First-principles data

Compound & Symmetry & Functional & Remark & Highest Γ-point phonon frequency [cm⁻¹] \\
\hline
rhombohedral MgHg4SeTe4 & R3m & PET-OMAD-S (machine-learned potential) & without LO-TO splitting & 251 \\